* Ba2NiPt3Sb4 (P-4m2): r2SCAN meta-GGA mean Bader basin volume (Ba) 25.2 Å³, mean Bader basin volume (Ni) 16.8 Å³, mean Bader basin volume (Pt) 25.4 Å³, mean Bader basin volume (Sb) 23.9 Å³
* monoclinic AgInSn (Cm): r2SCAN meta-GGA mean Bader basin volume (Ag) 21.1 Å³, mean Bader basin volume (In) 24.2 Å³, mean Bader basin volume (Sn) 27.0 Å³
* tetragonal Ta2Pt9Ag (P4/mmm): r2SCAN meta-GGA mean Bader basin volume (Ta) 11.6 Å³, mean Bader basin volume (Pt) 16.7 Å³, mean Bader basin volume (Ag) 14.1 Å³
* orthorhombic LiPaSn2S5 (Cmc2_1): r2SCAN+rVV10 mean Bader basin volume (Li) 3.7 Å³, mean Bader basin volume (Pa) 18.7 Å³, mean Bader basin volume (Sn) 24.6 Å³, mean Bader basin volume (S) 29.6 Å³
* Ti2V4As3N3 (C2/c): r2SCAN meta-GGA mean Bader basin volume (Ti) 8.7 Å³, mean Bader basin volume (V) 9.1 Å³, mean Bader basin volume (As) 19.8 Å³, mean Bader basin volume (N) 11.0 Å³
* orthorhombic CaPtGa3 (Cmcm): r2SCAN meta-GGA mean Bader basin volume (Ca) 14.0 Å³, mean Bader basin volume (Pt) 26.8 Å³, mean Bader basin volume (Ga) 18.1 Å³
* C26H18Mn4N20O10 (P-1): r2SCAN+rVV10 mean Bader basin volume (Mn) 9.7 Å³, mean Bader basin volume (C) 9.1 Å³, mean Bader basin volume (O) 16.6 Å³, mean Bader basin volume (N) 13.6 Å³, mean Bader basin volume (H) 4.4 Å³
* orthorhombic Bi2CuSbSe5 (Cmc2_1): r2SCAN+rVV10 mean Bader basin volume (Bi) 25.4 Å³, mean Bader basin volume (Cu) 14.7 Å³, mean Bader basin volume (Sb) 22.3 Å³, mean Bader basin volume (Se) 29.0 Å³
* tetragonal Sc4TiN5 (I4/mmm): r2SCAN meta-GGA mean Bader basin volume (Sc) 8.5 Å³, mean Bader basin volume (Ti) 8.2 Å³, mean Bader basin volume (N) 13.4 Å³
* CsCO2N6 (P21/c): r2SCAN meta-GGA mean Bader basin volume (Cs) 37.7 Å³, mean Bader basin volume (C) 7.3 Å³, mean Bader basin volume (O) 17.2 Å³, mean Bader basin volume (N) 12.3 Å³
* Zr3TaCo8 (R3m): r2SCAN meta-GGA mean Bader basin volume (Zr) 13.4 Å³, mean Bader basin volume (Ta) 15.7 Å³, mean Bader basin volume (Co) 13.5 Å³
* rhombohedral Li7Cu2N3 (R-3m): r2SCAN meta-GGA mean Bader basin volume (Li) 3.3 Å³, mean Bader basin volume (Cu) 21.7 Å³, mean Bader basin volume (N) 20.6 Å³
* orthorhombic Ba2YScO5 (Cmc2_1): r2SCAN meta-GGA mean Bader basin volume (Ba) 23.5 Å³, mean Bader basin volume (Y) 12.8 Å³, mean Bader basin volume (Sc) 9.3 Å³, mean Bader basin volume (O) 16.0 Å³
* monoclinic Ca6TeSe5 (C2/m): r2SCAN+rVV10 mean Bader basin volume (Ca) 14.0 Å³, mean Bader basin volume (Te) 45.0 Å³, mean Bader basin volume (Se) 38.6 Å³
* orthorhombic SrAuZn (Pnma): r2SCAN meta-GGA mean Bader basin volume (Sr) 19.3 Å³, mean Bader basin volume (Au) 31.9 Å³, mean Bader basin volume (Zn) 19.8 Å³
* orthorhombic ScZnGa4 (Immm): r2SCAN meta-GGA mean Bader basin volume (Sc) 11.6 Å³, mean Bader basin volume (Zn) 15.9 Å³, mean Bader basin volume (Ga) 18.5 Å³
* monoclinic Cs2CeU2Se6 (C2/m): r2SCAN+rVV10 mean Bader basin volume (Cs) 39.3 Å³, mean Bader basin volume (Ce) 21.6 Å³, mean Bader basin volume (U) 21.9 Å³, mean Bader basin volume (Se) 39.1 Å³
* monoclinic BaZnAs2O7 (P2_1/c): r2SCAN meta-GGA mean Bader basin volume (Ba) 23.9 Å³, mean Bader basin volume (Zn) 10.4 Å³, mean Bader basin volume (As) 7.7 Å³, mean Bader basin volume (O) 15.8 Å³
* orthorhombic Ho6Ni2Sn (Immm): r2SCAN meta-GGA mean Bader basin volume (Ho) 22.1 Å³, mean Bader basin volume (Ni) 24.5 Å³, mean Bader basin volume (Sn) 41.0 Å³
* BaCaGa2Si2 (P63/mmc): r2SCAN meta-GGA mean Bader basin volume (Ba) 28.5 Å³, mean Bader basin volume (Ca) 14.8 Å³, mean Bader basin volume (Ga) 23.0 Å³, mean Bader basin volume (Si) 27.6 Å³
* orthorhombic Na8As2Te (Immm): r2SCAN+rVV10 mean Bader basin volume (Na) 10.9 Å³, mean Bader basin volume (As) 58.9 Å³, mean Bader basin volume (Te) 63.5 Å³
* monoclinic C14H10CoN6O4 (Cc): r2SCAN+rVV10 mean Bader basin volume (Co) 9.4 Å³, mean Bader basin volume (C) 10.3 Å³, mean Bader basin volume (O) 15.7 Å³, mean Bader basin volume (N) 12.5 Å³, mean Bader basin volume (H) 5.5 Å³
* AFI-type SiO2: r2SCAN meta-GGA mean Bader basin volume (Si) 2.7 Å³, mean Bader basin volume (O) 18.6 Å³
* monoclinic Au7Zn3Ga (C2/m): r2SCAN meta-GGA mean Bader basin volume (Au) 20.8 Å³, mean Bader basin volume (Zn) 11.4 Å³, mean Bader basin volume (Ga) 13.1 Å³